When orthorhombic InAl<sub>2</sub>P<sub>3</sub> (space group Pmm2) ((010) in-plane biaxial strain of -3.6%, no out-of-plane cell relaxation) is calculated with DFT-PBE (remark: without LO-TO splitting), the ω<sub>max</sub>(Γ) is 470 1/cm.